Task: estimate the r²SCAN result for KSr2NCl2 [P-3m1, trigonal].
Answer: volume 24.9 Å³/atom

Q: What does r²SCAN give for Y2Fe6Be11 [R-3m, rhombohedral] (no spin)?
A: The bulk modulus is 141 GPa.

Q: What does PBE give for Ti2TaB6 [R-3m, rhombohedral]?
A: The density is 7.18 g/cm³, the energy above competing phases is -17 meV/atom, the cohesive energy is 7.21 eV/atom and the states at Fermi level is 0.23 per eV per atom.

Task: estimate the r²SCAN result for Nb2Mn4Si5 [Ibam, orthorhombic].
Answer: magnetic moment 0.00 μB/atom

Q: What does r²SCAN give for Co3Be4As [R-3m, rhombohedral]?
A: The largest atomic moment is 0.72 μB, the magnetisation is 0.00 T, the size of the spin polarisation at Fermi level is 0.0 % and the lead of parallel spins over the best other order is -6 meV per magnetic atom.

Q: What does an optimally tuned hybrid (PBE-based) give for (NH4)2B4O7 [Fdd2]?
A: The calculated excess of the least direct gap over the band gap, by the optimally tuned hybrid is 0.00 eV, the tuned share of exact exchange at short range is 35.1 % and the spread of the Wannier function that it's tuned on is 0.84 Å².

Q: What does r²SCAN give for NaLaSb [P4/nmm, tetragonal]?
A: The density is 5.17 g/cm³, the energy above competing phases is 79 meV/atom, the cohesive energy is 3.46 eV/atom and the states at Fermi level is 0.45 per eV per atom.

Task: estimate the PBE result for KSrBi [P4/nmm, tetragonal].
Answer: formation energy -0.68 eV/atom

Q: What does PBE give for MgV2B6 [P6/mmm, hexagonal]?
A: The formation energy is -0.54 eV/atom.

Q: What does r²SCAN give for Pd5In4 [P-3m1, trigonal]?
A: The volume is 17.2 Å³/atom.

Q: What does r²SCAN give for KCuFeS2 [Cm]?
A: The volume is 19.4 Å³/atom.

Q: What does r²SCAN give for NaNb2O4 [F-43m, cubic]?
A: The calculated least direct gap is 0.51 eV.

Q: What does r²SCAN give for LuAuSn [F-43m, cubic]?
A: The density is 11.32 g/cm³, the energy above competing phases is -163 meV/atom and the cohesive energy is 4.55 eV/atom.

Q: What does PBE give for BaSrSn [Pnma]?
A: The density is 4.55 g/cm³, the energy above competing phases is -24 meV/atom, the cohesive energy is 2.87 eV/atom and the states at Fermi level is 0.01 per eV per atom.

Q: What does r²SCAN give for Cs12Ag6F19 [P1, triclinic] (remark: the magnetic order is undecided)?
A: The largest atomic moment is 0.39 μB, the magnetisation is 0.01 T and the lead of parallel spins over the best other order is 0.0 meV per magnetic atom.

Task: estimate the r2SCAN+rVV10 result for VNICl3 [P-1, triclinic].
Answer: density 3.21 g/cm³, energy above competing phases 284 meV/atom and cohesive energy 3.37 eV/atom